Computed values

crystal & space group & functional & result \\
\hline
MnAl2 & Cmcm & r2SCAN & calculated electronic band gap 0.00 eV \\
orthorhombic Cs₂TcP₂ & Ibam, no. 72 & r2SCAN+rVV10 & mean atomic volume 32.3 Å^3/atom \\
monoclinic Ca₄Nb₂O₉ & P2₁/c, no. 14 & r2SCAN & 4d-projected electron count per Nb site in the occupied bands 2.6; mean energy of the filled niobium 4d states measured from the valence band edge -3.13 eV; 2p-projected electron count per O site in the occupied bands 5.1; mean energy of the filled oxygen 2p states measured from the valence band edge -1.59 eV \\
tetragonal Mg₂PdPt & I4/mmm, no. 139 & r2SCAN & bulk elastic modulus 121 GPa \\
TlOBr & Pmmn & HSE06 & calculated smallest direct band-gap energy E_g,dir 1.76 eV; calculated band-gap energy (incl. SOC) 1.52 eV; calculated direct gap E_g,dir with spin-orbit coupling included 1.67 eV \\
orthorhombic BaSr₂Ag & Pnma, no. 62 & r2SCAN & Sr–Ag nearest-neighbor distance 3.30 angstrom; Ba–Ag nearest-neighbor distance 3.38 angstrom \\
monoclinic La₂ScZrP₄ & P2/m, no. 10 & r2SCAN & Drude plasma energy ħΩ_p 3.83 eV; √⟨v_F²⟩ 7.51 ×10⁵ m/s; bulk resistivity × electron mean free path 25.4 ×10⁻¹⁶ Ω m²; smallest principal plasma frequency 3.73 eV; plasma frequency along the direction where it is highest 3.92 eV; resistivity scaling figure of merit ρλ for the best axis 24.7 ×10⁻¹⁶ Ω m² \\
K2GeSe4 & P21/c & r2SCAN+rVV10 & ΔE(VB1–VB2) 0.00 eV \\
monoclinic BaPtSn & C2/m, no. 12 & r2SCAN & average partial charge on barium by Bader partitioning 1.28 e; average partial charge on platinum by Bader partitioning -1.17 e; average partial charge on tin by Bader partitioning -0.11 e \\
monoclinic NaNi(SO₄)F & C2/c, no. 15 & r2SCAN+U & net magnetization 0.00 μB per atom \\
orthorhombic Ag₁₄AuZn & Amm2, no. 38 & r2SCAN & average partial charge on silver by Bader partitioning 0.00 e; average partial charge on gold by Bader partitioning -0.44 e; average partial charge on zinc by Bader partitioning 0.38 e \\
triclinic CaV₂O₄ & P1, no. 1 & r2SCAN+U & energy above hull (E_hull) 85 meV per atom; crystallographic density D_x 4.04 g/cm3 \\